Within a learned potential, in random cells that it relaxed and DFT didn't, trigonal PdCu2H2 (P-3m1) (pair: Cu Pd) is found to have an ordering energy by a learned potential, in cells that it relaxed and DFT didn't of -26 meV per atom.
Cu5Zn4Ga (R-3m) (pair: Ga Zn) was studied in a learned potential, in random cells that it relaxed and DFT didn't, where its ordering energy by a learned potential, in cells that it relaxed and DFT didn't equals 2 meV per atom.
Within a learned potential, in random cells that it relaxed and DFT didn't, rhombohedral Li2Mg2In (R3m) (pair: Li Mg) is found to have an ordering energy by a learned potential, in cells that it relaxed and DFT didn't of -6 meV per atom.
cubic LuScOsPt (F-43m) (pair: Os Pt) was studied in a learned potential, in random cells that it relaxed and DFT didn't, where its ordering energy by a learned potential, in cells that it relaxed and DFT didn't equals -8 meV per atom.